am-In₂O₃, In atom (with a share of the trapped electrons; neighbours O at 2.11, 2.23, 2.23, 2.28 and 2.42 Å; nearest metal In at 3.22 Å; 1.95 Å from the defect) at an O vacancy (charge 0; the missing O was bonded to 4 In; nearest metals In at 1.8 Å, In at 1.9 Å, In at 2.2 Å, In at 2.9 Å and In at 3.5 Å) by r2SCAN (remark: not checked against measurements; a learned potential made the glass; it may ionize in a larger cell; with the core hole its sign may differ) -> initial-state In 1s binding-energy shift (relative to its element's mean in the defect-free film) 0.20 eV, initial-state In 1s binding-energy shift (relative to the same atom without the defect) 0.42 eV
a-InGaZnO (In:Ga:Zn = 2:3:1), In atom (bonded to 5 O and 1 H; to 6 O without the defect; 2.11 Å from the defect) at an O vacancy holding two H (charge +2; as one H on metal and a hydroxyl; the missing O was bonded to 1 In and 2 Ga; nearest metals Ga at 1.9 Å, In at 2.1 Å, Ga at 2.5 Å, In at 3.1 Å and Ga at 3.5 Å) by r2SCAN (remark: not checked against measurements; a learned potential made the glass; without the cell's charged background, about 0.2 eV higher per unit of positive charge; with the core hole its sign may differ) -> initial-state In 1s binding-energy shift (relative to its element's mean in the defect-free film) 0.84 eV, initial-state In 1s binding-energy shift (relative to the same atom without the defect) 0.66 eV